DFT results

At the PET-MAD-S 1.6 (machine-learned potential) level, TiMoN₂ (P3̄m1, #164) shows an E − E(P6̄m2 order, 12% unlike pairs) of -7.987 meV atom⁻¹.